DFT results

NdIrSi3 [#107] by r2SCAN => density of electronic states g(E) within roughly 0.4 eV on either side of the Fermi level 0.557 states/eV per atom, spin polarisation near the Fermi level 51.18 %, maximum atom-resolved spin moment 2.796 μB
triiron aluminide (Fe3Al), thin (10-10)-oriented layer, t_film ≈ 9 Å, surface ∥ parent {10-10}_hex, Mn replacing the outermost Fe by PBEsol => mean nearest-neighbour (NN) spacing 2.386 Å, thickness t measured between outermost atomic centres 7.307 Å, dNN between a substituted site and the rest of the film 2.277 Å
InGa5N5Sb [#156], As at the N position (site 3 of 5), sublattice concentration 1/15 by r2SCAN => lattice constant a 3.314 Å, lattice constant c 18.87 Å, average distance from the impurity site to the 4 nearest atoms 2.504 Å, change in cell volume per atom 0.378 %
Sr6AgCu [#163], Pd at the Ag position, sublattice concentration 1/4 by r2SCAN => lattice constant a 7.615 Å, lattice constant c 14.51 Å, average distance from the impurity site to the 6 nearest atoms 3.042 Å, change in cell volume per atom -1.055 %
ZrTi5C6 [#164], B at the C position (site 1 of 3), sublattice concentration 1/24 by PBEsol => density of electronic states g(E) within roughly 0.4 eV on either side of the Fermi level 0.173 states/eV per atom
CoCuAl(100) slab [#11], d_slab = 15.4 Å by PBEsol+SOC => density of electronic states g(E) within roughly 0.2 eV on either side of the Fermi level 0.869 states/eV per atom, maximum atom-resolved spin moment 1.405 μB, maximum magnitude of the site-projected orbital moment 0.105 μB
TiNb2Zn6(10-10) slab [#191], d_slab = 6.3 Å by r2SCAN => E_surf 1.86 J/m²
K2VBr6, (111) film, about 12 Å thick (on the ordered crystal's own axes), with Rb for the outermost K by HSE12s => total magnetic moment per atom 0.11 Bohr magnetons per atom
WNi14Ga [P4/mmm] by PBEsol => density of electronic states g(E) within roughly 0.4 eV on either side of the Fermi level 1.367 states/eV per atom, spin polarisation near the Fermi level -32.57 %, maximum atom-resolved spin moment 0.679 μB
GaBiV2O8 [P-1] by PBEsol => formation energy per atom -2.07 eV atom⁻¹
Zr2Ti3Si4 [#14], Ga at the Si position (next to 1 Si, 5 Ti and 3 Zr), sublattice concentration 1/16 by r2SCAN => lattice constant a 6.830 Å, length of lattice vector b 6.836 Å, lattice constant c 6.649 Å, average distance from the impurity site to the 9 nearest atoms 2.685 Å, change in cell volume per atom 0.498 %
Rh2Pt5(100) slab [#12], d_slab = 8.6 Å by PBEsol => E_surf 2.53 J/m²
Sc4Ag2ZnAl [#166], neutral Ag antisite on the Al site, 32-site supercell by r2SCAN => density of electronic states g(E) within roughly 0.4 eV on either side of the Fermi level 0.776 states/eV per atom
ZrTi2Ni9(0001) slab [#166], d_slab = 12.5 Å by r2SCAN => work function φ 4.96 eV
cubic silver tungstate by PET-OMat-S (machine-learned potential) => volume per atom 15.4 Å³ per atom
In5Ga2Sn4 [#12], neutral Ga vacancy defect, 33 atoms per supercell, pure elements as reference by HSE06 (remark: doubtful: it includes the strain energy of another functional's geometry) => formation energy E_f 0.05 eV